DFT results

Crystal & Space group & Method & Elastic shear modulus [GPa] & Young modulus [GPa] \\
\hline
Ba$_{3}$Si$_{2}$B$_{6}$O$_{16}$ & P-1, No. 2 & r2SCAN meta-GGA & 51 & 127 \\
MgAg$_{3}$Sn & Cmcm, No. 63 & r²SCAN+rVV10 & 23 & 63 \\
TlCu4Se3 & P4/mmm & r2SCAN meta-GGA & 17 & 47 \\
Mn$_{3}$ZnN antiperovskite & - & r2SCAN meta-GGA & 77 & 193 \\
NbVO$_{4}$ & C2/m, No. 12 & r²SCAN+U & 53 & 143 \\
Pb$_{4}$SnTe$_{5}$ & R-3m, No. 166 & r²SCAN+rVV10 & 28 & 70 \\
YNb2O6 & C2/m & r²SCAN+rVV10 & 57 & 150 \\
As$_{2}$TeSe$_{2}$ & C2/m, No. 12 & r²SCAN+rVV10 & 18 & 45 \\